First-principles data

Formula & Symmetry & System & Method & Remark & Result \\
\hline
ordered Mg$_{0.5}$Zn$_{0.5}$O & P3m1, trigonal & temperature: 300 & r²SCAN & - & lattice thermal conductivity along c at 300 K by the Boltzmann equation in r2SCAN 34.85 W/(m K) \\
(0001)-oriented AlTe surface & R3m, rhombohedral & - & r2SCAN+rVV10 & - & surface energy 0.12 J/m² \\
CsDySb2Te5 & Pnma & - & r2SCAN+rVV10 & - & density 5.91 g/cm³; energy above competing phases 11 meV/atom \\
ilmenite-type TiSnO$_{3}$ & R$\bar{3}$, rhombohedral & - & TASK & - & calculated excess of the least direct gap over the band gap in TASK 0.29 eV \\
YAuO$_{2}$ & R$\bar{3}$m, rhombohedral & - & r²SCAN & - & mean screening shift of O 1s 1.35 eV \\
cubic K$_{2}$Sn$_{2}$O$_{3}$ & - & bands: hse06, direction: fastest, kelvin: 300, field: 300, length: 50, deformation: 0.5 & ensemble Monte Carlo (on r2SCAN's valleys corrected by HSE06, with an input set by hand) & with an input chosen by hand, with couplings borrowed from higher states, still rising where the simulation ends & maximum drift velocity of electrons 1.03 10⁷ cm/s \\
TiOsP & P$\bar{6}$2m, hexagonal & - & r2SCAN+rVV10 & - & shear modulus 108 GPa; Young's modulus 284 GPa \\
In2AlS4 & Fd-3m & - & r²SCAN & - & bulk modulus 75 GPa \\
MgMo$_{2}$O$_{7}$ & P2$_{1}$/c, monoclinic & - & a calculation of effective masses (r2SCAN on HSE06's structure, without spin-orbit coupling) & or more & hole mass in the heaviest direction 50 mₑ \\
Ag$_{7}$Cd$_{3}$Ga$_{9}$Te$_{20}$ & R3, rhombohedral & - & r2SCAN+rVV10 & - & formation energy -0.31 eV per atom \\
CoAlO$_{2}$ & R$\bar{3}$m, rhombohedral & - & r²SCAN & - & volume 9.8 Å³ per atom \\
(11$\bar{2}$)-oriented Ni$_{3}$Rh$_{8}$ surface & C2/m, monoclinic & - & r²SCAN & - & work function 4.58 eV \\
NbSbO5 & P-1 & - & HSE06 & - & formation energy -2.02 eV per atom \\
(201)-oriented Ba$_{8}$In$_{8}$O$_{19}$ surface & Cm, monoclinic & - & r²SCAN & may be polar & surface energy 0.94 J/m² \\
CuSiAsS & R3m & - & r2SCANh & - & formation energy -0.39 eV per atom \\
ordered In$_{0.2}$Al$_{0.8}$N & I$\bar{4}$, tetragonal & - & r2SCAN+rVV10 & - & shear modulus 112 GPa; Young's modulus 282 GPa \\
Li4YMg12Al12 & I-43m & - & r²SCAN & - & width of the hyperbolic range of photon energy 0.00 eV; chroma C* 1; lightness L* 89; redness a* 1; yellowness b* -1; least plasma energy over polarisations 3.73 eV \\
Ag$_{3}$Sn$_{5}$P$_{6}$ & I$\bar{4}$3m, cubic & temperature: 600, bands: hse06, carriers: holes, doping: 19 & r2SCAN's bands fitted to HSE06's (with spin-orbit coupling) & - & band gap of the bands used, in HSE06 with spin-orbit coupling 0.96 eV \\
Mg$_{2}$PbBi$_{2}$ & P$\bar{3}$m1, trigonal & - & r2SCAN+rVV10 & - & density 7.28 g/cm³; energy above competing phases -9 meV/atom; cohesive energy 2.58 eV/atom \\
ZnIn6SiAs2Se9 & P3m1 & - & r2SCAN+rVV10 & - & volume 30.5 Å³ per atom \\
Mn$_{17}$Fe$_{12}$ & I$\bar{4}$3m, cubic & - & r²SCAN & - & volume 13.1 Å³ per atom \\
ZrTa3NbN6 & P6322 & - & r²SCAN & - & bulk modulus 288 GPa \\
Cu3TaTe4 & P-43m & temperature: 900, bands: hse06, carriers: electrons, doping: 19 & r2SCAN's bands fitted to HSE06's (with spin-orbit coupling) & - & band gap of the bands used, in HSE06 with spin-orbit coupling 1.58 eV \\
Zr$_{2}$CO & C2/c, monoclinic & - & r²SCAN & - & volume 12.6 Å³ per atom \\